Calculated properties

formula	symmetry	case	functional	remark	result	lab value
Bi₂IBr₅	P1, triclinic	-	PBEsol+D3	-	calculated electronic band gap 2.55 eV	-
intermetallic IrSn	P3̄m1, trigonal	beryllium incorporated on the tin sublattice, 1-in-18 replacement	PET-OMat-S (machine-learned potential)	-	substitution energy 1.21 eV	-
SnHgS₂ (tin mercury sulfide)	P3m1, trigonal	bismuth incorporated on the sulfur sublattice (site 1 of 2), 1-in-18 replacement	DFT-HSE06	doubtful: it relaxed to a cell whose proportions differ from the given one's by over 8%	calculated largest spacing between adjacent energy levels near the Fermi level 0.967 eV; calculated occupied-unoccupied gap 0.000 eV; cell spin magnetic moment 0.491 Bohr magnetons; largest atomic spin magnetic moment 0.131 Bohr magnetons	-
Mg2Cd3STe4	Imm2	(100) surface, 9.0 Å film	DFT-HSE06	-	calculated electronic band gap 2.75 eV	-
Mg₂ZnNiF₈ (magnesium zinc nickel fluoride)	P1̄, triclinic	-	TPSS	-	magnetization M 0.17 μB per atom	-
alpha-Si₃N₄	-	-	PET-OMat-S (machine-learned potential)	-	ΔEf -1.17 eV per atom	formation enthalpy -828.9 kJ/mol (α)
Mg₂Co₃CuO₈ (magnesium cobalt copper oxide)	R3m, rhombohedral	-	r²SCAN0	doubtful	calculated largest spacing between adjacent energy levels near the Fermi level 2.273 eV	-
TiMnGaC (titanium manganese gallium carbide)	P6₃mc, hexagonal	-	DFT-PBEsol	-	ΔEf -0.52 eV per atom	-
Zr4PtCu	I422	-	optPBE-vdW	-	electronic density of states near the Fermi level (within about 0.2 eV) 1.088 states/eV per atom	-
NiAgCu5	R3m	-	MACE-MPA-0 (machine-learned potential)	-	stiffness matrix element C44 40.39 GPa; Poisson's ratio (Hill) 0.338; vL (polycrystal) 4.624 km s⁻¹; transverse acoustic velocity vT in polycrystalline form 2.289 km s⁻¹; Debye temperature from elastic constants 326.6 K	-
intermetallic SrMg₄Ga₂	Cmmm, orthorhombic	(100) facet, 4.5 Å slab	HISS	doubtful: it includes the strain energy of another functional's geometry	surface energy per unit area 0.82 J/m2	-
AgTlGeF6	F-43m	B substituting for Ge, 1 in 4	DFT-PBEsol	-	substitution energy 3.26 eV	-